Calculated properties

## HfZrO4 in Pc, Co on Hf's site, net spin 5 μB at charge 0 and 4 μB at charge -1
DFT-r2SCAN results
remark: the same atoms are lower as another defect; the spin is unsure
mass-weighted displacement ΔQ between charge states 0 and -1: 1.53 amu^½ Å
largest atom displacement on changing charge state, 0/-1: 0.11 Å

## clean GaAs(001)-β2(2×4), reaction H2S(g) → SH* + H* (dissociative adsorption; SH goes to the Ga atom and H to the As atom) at a threefold atom at the trench's edge and the dimer atom that it bears (bare Ga and bare As), 2.55 nm² cell
r²SCAN+rVV10 results
d(S–Ga) at the TS (bond formed): 2.40 Å
d(H–As) at the TS (bond formed): 1.77 Å
TS bond length of the S–H bond that is cleaved: 1.77 Å
minimum possible magnitude of the imaginary frequency at the saddle point: 828 cm^-1

## CH3C(ads) → CH3(ads) + C(ads) on Al-terminated Al3Ti(110)
optB88-vdW//rev-vdW-DF2 results
remark: not checked against measurements
ΔE of reaction with adsorbates at infinite separation: 0.69 eV

## Ag in Fm-3m, Pd on Ag's site at the top of the slip by 1/6[11-2] on (111)
PBEsol on r²SCAN geometries results
remark: not checked against measurements
ΔE_seg (site adjacent to the fault plane, nearest position, negative = segregation favored): 0.040 eV
ΔE_seg (most favorable site near the fault, negative = segregation favored): 0.000 eV

## hydroxylated α-cristobalite SiO2(101) with 4.9 single silanols per nm², reaction O-MoOCl3* + H2O → O-MoCl3(OH)2* (addition across a double bond; following O-H* + MoOCl4 → O-MoOCl3* + HCl; the grafted Mo is bonded to one O of the surface), in-plane supercell area 1.63 nm²
transition-state theory on ωB97M-V//r²SCAN+rVV10 results
remark: not checked against measurements; a higher saddle may lie on the way
log10 of the rate constant in s⁻¹ from the adsorbed state at 300 °C: -4.7
log10 of the rate constant in s⁻¹ from the adsorbed state at 400 °C: -2.2

## InGaZnO4 (R3m) with Hf on 11.1% of the Zn sites (1.4×10²¹ cm⁻³), crystal with Ga and Zn in separate layers, periodic array of neutral dopants, at the undoped r2SCAN lattice, no spin-orbit coupling
DFT-r2SCAN results
remark: the same calculation in HSE06 missed its lab check
computed energy gap change of the dopant-free host with an equal number of excess electrons in a homogeneous neutralizing background: -0.001 eV
optical bandgap increase of the undoped host with as many excess electrons in a homogeneous neutralizing background: 1.893 eV
optical mass m_opt with the donors replaced by host atoms and jellium at the same free-electron count: 0.633 m0
intraband plasma frequency of the pure host at equal electron doping with a homogeneous neutralizing background: 2.44 eV

## F at the (10-11)[1-210] symmetric tilt grain boundary in hcp Ru, substituting for Ru, 7.6 solute atoms per nm²
r²SCAN + Landauer transport results
remark: this method missed its lab check on pure metals' clean boundaries; the solute changed the boundary's structure
increase in resistance-area product over the clean boundary: 0.461 fΩ m²
specific resistance (resistance × area): 0.744 fΩ m²
mean probability of electron backscattering at the interface: 54.7 %
Landauer–Büttiker conductance per unit area: 0.7352 ×10¹⁵ S/m²

## one K atom on a free-standing trigonal-prismatic (1H) WSe2 monolayer missing two adjacent Se atoms from its upper face
rev-vdW-DF2 on r²SCAN+rVV10 geometries results
remark: not checked against measurements
permeation barrier through the sheet from the upper side, relative to the adsorption site where the atom lands: 7.83 eV
crossing barrier from the lower face to the upper face, with the landed adatom as initial state: 7.35 eV

## Mo native oxide, modeled as a-MoO3 with 4.1 OH/nm², tetrakis(dimethylamido)hafnium adsorbed on a full inhibitor layer of (dimethylamino)trimethylsilane (bound by SiMe3(NMe2) + H* → SiC3H9* + C2H7N; 2.7 per nm²), less one molecule per cell,, in-plane cell area 1.46 nm²
transition-state theory on optB88-vdW//r²SCAN+rVV10 results
remark: not checked against measurements; its electronic state is in doubt; one patch of a glass that a learned potential made; with estimated vibrations
Arrhenius activation energy of molecular desorption at 250 °C: 1.59 eV
log10 of the molecular desorption rate constant in s⁻¹ at 150 °C: 0.9
log10 of the molecular desorption rate constant in s⁻¹ at 250 °C: 4.6
log10 of the molecular desorption rate constant in s⁻¹ at 350 °C: 7.0

## organosilicate glass (SiCOH) with two methyl groups to three Si (modelled as Si27C18O45H54), reaction Si-O + HBr → Si-Br + H-O of one molecule with one Si-O bond, at one 1.65 Å bond picked for a low transition state, with the attacked Si bonded to 3 O and 1 C, and the leaving O to 2 Si at an angle of 127° to the bond
transition-state theory on r²SCAN+rVV10 results
remark: not checked against measurements; the glass is a bond-switching model; rough, as the saddle's unstable mode wasn't resolved; no tunnelling or back reaction
log10 prefactor (s⁻¹, incl. ZPE term, 900 °C): 11.7

## aqueous half-reaction [Ru(NH3)(H2O)5]³⁺ + e⁻ ⇌ [Ru(NH3)(H2O)5]²⁺
LC-ωPBE-D3(BJ)/SMD//B3LYP-D4 with no outer waters and a literature proton hydration energy results
remark: the same calculation in ωB97M-V/SMD missed its lab check; the method's mean absolute error on like measurements is 0.44 V
standard reduction potential E° versus the standard hydrogen electrode: 0.65 V

## silicon (100)-(2×1) with a single fluorine on each dimer atom, etch step (*Si)2(*SiF)Si• + COF2(g) → (*Si)2(*SiF)SiF + COF(g) (the dangling bond taking F from COF2), 1.18 nm² slab cell
HSE06-D3(BJ)//r²SCAN+rVV10 results
remark: this method missed its lab check on barriers; semilocal DFT tends to lower or remove radicals' barriers
activation barrier relative to the adsorbed state: 1.54 eV
transition-state energy vs. reactants at infinite separation: 1.18 eV
E_a,rev (from the adsorbed products): 1.72 eV
E_a,overall (largest rise from any state to a later one, incl. desorption): 1.54 eV

## Ta grown pseudomorphically on W(100), 3 ML
r²SCAN+rVV10 results
remark: the slab's magnetism may be an artefact
work function, φ: 4.28 eV
nearest-neighbour distance between first-layer atoms and substrate W atoms: 2.79 Å
first-layer Bader charge per atom: 0.44 e
unsigned Hirshfeld spin moment per atom in the outermost layer: 0.00 μ_B
surface-layer d-band centre with respect to the Fermi level: 0.78 eV

## the aqueous oxidation of the Ge-Si bond of Ge(SiH3)2F-SiH3 (a cluster model of SiGe) by HO2⁻, 3 further explicit waters, etchant at 1 mol/L, multistep oxidation
B3LYP-D4/C-PCM results
remark: this method missed its lab check; ωB97M-V's barriers for Ge and SiGe are far above those from measured etch rates
G(top) − G(bottom) at 25 °C for the two points that set the ωB97M-V barrier: 22.0 kJ/mol

## 3C-carborundum, I dopant on a C site (I_C), 1E20 defects/cc, defect charge +3, free-carrier scattering off
HSE06 (partly with r²SCAN force constants) + T-matrix and Boltzmann transport results
remark: the same calculation in r2SCAN missed its lab check on dopants that give free carriers; the defect's scattering is probably a little low; may not be converged in the phonon mesh; from a small supercell, whose images affect the defect strongly
LTC at 300 K with the defect modelled solely by changes in interatomic force constants: 303 W/(m·K)

## XeF2 on hydroxylated bixbyite Y2O3(111) with 3.1 bridging OH per nm², molecularly adsorbed at 0.52 per nm²
ωB97M-V//r²SCAN+rVV10 results
remark: not checked against measurements; at best metastable, as a reacted form is lower in r2SCAN+rVV10
E_ad (negative values indicate attraction to the surface): -0.62 eV